{"compound": "TiSiO4", "space_group": "I-4", "method": "r²SCAN", "magnetic moment [μB/atom]": 0.00}
{"compound": "Zn2Ca3Si4", "space_group": "#189", "method": "r²SCAN", "magnetic moment [μB/atom]": 0.00}
{"compound": "SnGeTe2", "space_group": "Cm", "method": "rev-vdW-DF2", "magnetic moment [μB/atom]": 0.00}
{"compound": "AlGaPt", "space_group": "#216", "method": "GGA-PBEsol", "magnetic moment [μB/atom]": 0.00}
{"compound": "Zn2Au2Sr", "space_group": "#139", "method": "r²SCAN", "magnetic moment [μB/atom]": 0.00}
{"compound": "(CH4O)2(Br2)", "space_group": "#14", "method": "r2SCAN+D4", "magnetic moment [μB/atom]": 0.00}
{"compound": "K3BiBr6", "space_group": "P21/c", "method": "r2SCAN+rVV10", "magnetic moment [μB/atom]": 0.00}
{"compound": "HfSrRaO4", "space_group": "#12", "method": "r²SCAN", "magnetic moment [μB/atom]": 0.00}
{"compound": "ScLiSi", "space_group": "#216", "method": "r2SCAN+rVV10", "magnetic moment [μB/atom]": 0.00}
{"compound": "AuP", "space_group": "#142", "method": "r²SCAN", "magnetic moment [μB/atom]": 0.00}
{"compound": "CaMnO3 (calcium manganite)", "space_group": "#62", "method": "r2SCAN+U+rVV10", "magnetic moment [μB/atom]": 0.00}
{"compound": "calcite-type indium borate", "method": "r2SCAN+rVV10", "magnetic moment [μB/atom]": 0.00}
{"compound": "CrPt5O12", "space_group": "#10", "method": "r²SCAN", "magnetic moment [μB/atom]": 0.11}
{"compound": "Li2O2", "space_group": "P-62m", "method": "r²SCAN", "magnetic moment [μB/atom]": 0.00}
{"compound": "AlCsTeS", "space_group": "#5", "method": "HSEsol", "magnetic moment [μB/atom]": 0.00}
{"compound": "TaTlN2", "space_group": "#166", "method": "HSE06+D3", "magnetic moment [μB/atom]": 0.00}
{"compound": "CuLiGe", "space_group": "#141", "method": "r²SCAN", "magnetic moment [μB/atom]": 0.00}
{"compound": "TiCe2O6", "space_group": "#68", "method": "r²SCAN", "magnetic moment [μB/atom]": 0.00}
{"compound": "Sc3Ag2CsTe6", "space_group": "#12", "method": "HSEsol", "magnetic moment [μB/atom]": 0.00}
{"compound": "Lu12Ni2In3", "space_group": "I4/mmm", "method": "r²SCAN", "magnetic moment [μB/atom]": 0.00}
{"compound": "SnRu2Se2I4", "space_group": "C2/m", "method": "r²SCAN", "magnetic moment [μB/atom]": 0.00}
{"compound": "Tl2Se (thallium(I) selenide)", "space_group": "#36", "method": "r2SCAN+rVV10", "magnetic moment [μB/atom]": 0.00}
{"compound": "Li2MnSiO4", "space_group": "I-42m", "method": "r²SCAN", "magnetic moment [μB/atom]": 0.00}
{"compound": "BeLa3O", "space_group": "#221", "method": "r²SCAN", "magnetic moment [μB/atom]": 0.00}